When an O atom (bonded to 1 In, 1 Ga and 1 Zn; 3.79 Å from the defect) at interstitial H (charge +1; as a hydroxyl; nearest metals Ga at 2.3 Å, Ga at 2.7 Å, Zn at 2.7 Å, In at 2.8 Å and Zn at 3.0 Å) in amorphous InGaZnO4 generated with a cooling rate of 270 K/ps is calculated with DFT (r2SCAN) (remark: not checked against measurements; a learned potential made the glass; without the cell's charged background, about 0.2 eV higher per unit of positive charge; with the core hole its sign may differ), the O 1s binding energy shift in the initial-state approximation, relative to the O mean in the pristine film is 0.22 eV and the ΔEB(O 1s, initial state) with respect to the same site in the defect-free cell is 0.11 eV.

When the band of the C-C stretch of CH3 bonded to C (mixed with the wag of CH2 bonded to C and Si; one mode per cell) at the reacting site after the step O-H* + Si(nPr)Cl3 → O-Si(nPr)Cl2* + HCl on amorphous SiO2 with 4.1 OH/nm² (1.5 nm² cell) is calculated with DFT-PBEsol (remark: such values missed their lab check in r2SCAN+rVV10; one small patch, and a learned potential made the glass; the product may have lower forms), the band position (harmonic approximation) is 1033 cm-1.

When the reaction BCl3(g) + H* → BCl2* + HCl(g) (exchange with a surface group; the two bonds swap partners) at a surface Si atom on H-passivated Si(110) (1.25 nm² cell) is calculated with transition-state theory on ωB97M-V//r²SCAN+rVV10 with a CCSD(T) cluster correction (remark: not checked against measurements), the log10[k(800 °C)/s⁻¹], starting from the adsorbed state is 2.2.